DFT results

HSE06 hybrid DFT run on Ho2(BF4)3F3 (space group C2, monoclinic) (remark: 4f levels left out) finished: calculated electronic band gap = 9.3 eV